Formula & Space group & Case & Functional & Remark & Result \\
\hline
tetragonal Zn4Ir2Ca & I4/mmm & neutral Ir monovacancy, 28 atoms per supercell, pure elements as reference & optPBE-vdW & doubtful: it includes the strain energy of another functional's geometry & formation energy E_f 1.53 eV \\
Sr2IrO3 & - & (100) film, about 7 Å thick (on the ordered crystal's own axes) & DFT-HSE06 & - & theoretical electronic band gap 0.00 eV \\
tetragonal Al4La & I4/mmm & neutral interstitial B atom, periodic cell with 25 atoms & r2SCAN+rVV10 & - & DOS within ~0.4 eV of EF 0.407 states/eV per atom \\
InGa2Te3 & Cm & - & rVV10 & - & bulk elastic modulus 25 GPa \\